Calculated properties

monoclinic Pb₄O₂SBr₂ (space group C2/m, #12) | GW (G0W0 from HSE06) | calculated Eg^dir: 2.930 eV
Mg2Cd4SeS3Te2 (space group P1) | PET-OMAD-S (machine-learned potential) | isotropic aggregate VS: 1.776 km s⁻¹ | Debye temperature (elastic): 197.1 K
rhombohedral Al₅As₂Bi₃ (space group R3m, #160) | GGA-PBEsol | ΔEf: -0.05 eV/atom
trigonal SnPbSi₂Se₆ (space group P312, #149) | r²SCAN (remark: doubtful: the gap is so narrow that the bands may be inverted) | electron band mass: 0.42 m_e
orthorhombic W₃TiC₄ (space group Amm2, #38) | GGA-PBEsol | DOS near EF (about ±0.2 eV): 0.603 states/eV per atom
hexagonal YHBrI (space group P6₃mc, #186) | LDA | lowest optical phonon frequency at Γ (imaginary shown as negative): 17.14 cm-1
hexagonal In₂N (space group P6₃mc, #186), same cell size and shape as Sc₂N | r²SCAN | DOS near EF (about ±0.2 eV): 0.211 states/eV per atom
WNb (space group Fd-3m) | rev-vdW-DF2 | DOS near EF (about ±0.2 eV): 0.666 states/eV per atom | mean Fermi velocity ⟨vF⟩: 7.133 10⁵ m/s
tetragonal Ti₃NbMoGa₃ (space group P4mm, #99) | r²SCAN | DOS near EF (about ±0.2 eV): 0.990 states/eV per atom
trigonal Ti₅TaAl₂C₄ (space group P3m1, #156) | SevenNet-l3i5 (machine-learned potential) | atomic volume: 12.9 Å³ per atom
orthorhombic Ba₂Zn₄AlGaSn₂ (space group Amm2, #38) | optB88-vdW | DOS near EF (about ±0.4 eV): 0.346 states/eV per atom
tetragonal NbRh₂Cu (space group P4/mmm, #123) | GGA-PBEsol | DOS near EF (about ±0.2 eV): 0.246 states/eV per atom | mean Fermi velocity ⟨vF⟩: 4.894 10⁵ m/s | Hill-averaged shear modulus GH: 109.3 GPa | VRH-averaged elastic modulus E: 285.7 GPa | elastic modulus C11: 351.5 GPa | elastic modulus C12: 169.0 GPa
PbSiCSn (space group R3m) | MS2 (remark: doubtful: it includes the strain energy of another functional's geometry) | ΔEf: 0.69 eV/atom
HfTi2Fe3Al6 (space group Imm2) | GGA-PBEsol | atomic volume: 13.6 Å³ per atom
tetragonal LuMn₂Si₂ (space group I4/mmm, #139) | GGA-PBEsol (remark: without LO-TO splitting) | highest Γ-point phonon frequency: 447 cm-1
B4PAs2Sb (space group Pmm2) | HSE | calculated electronic band gap: 1.33 eV
MgCd3Pd6Si2 (space group R3m) | BEEF-vdW | ΔEf: -0.48 eV/atom
AlGaSe5 (space group I-4) | vdW-DF-C09 | bulk modulus B: 31 GPa
orthorhombic TiZr₂Pt (space group Ama2, #40) | GGA-PBEsol | ΔEf: -0.59 eV/atom
Ni2AgSn2 (space group P3m1) | GGA-PBEsol | atomic volume: 16.6 Å³ per atom
cubic Ta₂RuRh (space group Fm3̄m, #225) | SCAN | DOS near EF (about ±0.2 eV): 1.354 states/eV per atom | mean Fermi velocity ⟨vF⟩: 3.392 10⁵ m/s
tetragonal Ca₃AgGa₂ (space group P4/mmm, #123) | LAK | calculated electronic band gap: 0.00 eV
tetragonal VAl₂W₃ (space group P4/mmm, #123) | GGA-PBEsol | elastic modulus C33: 366.9 GPa | elastic modulus C44: 94.26 GPa | VRH Poisson's ratio: 0.358
Hf2GaN (space group R3m), at 10 GPa | r²SCAN | phonon-induced electrical resistivity parallel to the basal plane at room temperature: 17.14 uOhm cm | c-axis resistivity due to electron-phonon scattering at room temperature: 32.34 uOhm cm | λe-ph: 0.354 | average distance an electron travels between collisions at room temperature: 8.000 nm
monoclinic CsSnFBr₂ (space group P2₁/m, #11) | GGA-PBEsol | atomic volume: 30.3 Å³ per atom
monoclinic Al₂GaB₂P₅ (space group Cm, #8) | HISS | bulk modulus B: 117 GPa
hexagonal Ta₄AuSiC₂ (space group P6̄m2, #187) | r²SCAN | atomic volume: 14.3 Å³ per atom
NbW2MoB4 (space group Amm2) | PET-MAD-S 1.6 (machine-learned potential) (remark: without LO-TO splitting) | highest Γ-point phonon frequency: 651 cm-1
YSeO3F (space group P21/m), +1.5% uniaxial strain along [100] | r²SCAN+D3(BJ)-ATM | lowest optical phonon frequency at Γ (imaginary shown as negative): 48.59 cm-1 | one-third of the trace of the high-frequency dielectric tensor: 2.825 | isotropically averaged refractive index n(λ → ∞): 1.681
cubic Mg₄SSe₃ (space group Pm3̄m, #221) | GGA-PBEsol | lowest optical phonon frequency at Γ (imaginary shown as negative): 80.25 cm-1 | one-third of the trace of the high-frequency dielectric tensor: 6.391 | isotropically averaged refractive index n(λ → ∞): 2.528 | birefringence Δn (ne − no): 0.000
tetragonal ZrPd₂Au (space group I4/mmm, #139), at a pressure of 5 GPa | OFR2 | atomic volume: 16.0 Å³ per atom
hexagonal Ti₂Se (space group P6₃/mmc, #194) | LDA | lowest optical phonon frequency at Γ (imaginary shown as negative): 97.47 cm-1